First-principles data

| Crystal | Case | Method | Remark | Lower end of the Cu–Cu bond-length range [angstrom] | Maximum Cu–Cu bond length [angstrom] | d(Cu–Co_ads) [angstrom] |
|---|---|---|---|---|---|---|
| Cu(110) (clean surface) | surface Cu atom (bonded to 11 Cu, and to Co of the adsorbate; 1.2 Å below the adsorbate-free surface's top heavy atom) beside the adsorbed product of the step CoCp(CO)2 → Co(C5H5)(CO)* + CO*, adsorption density 0.93 nm⁻² | r2SCAN+rVV10 | the product may have lower forms | 2.45 | 2.54 | 2.70 |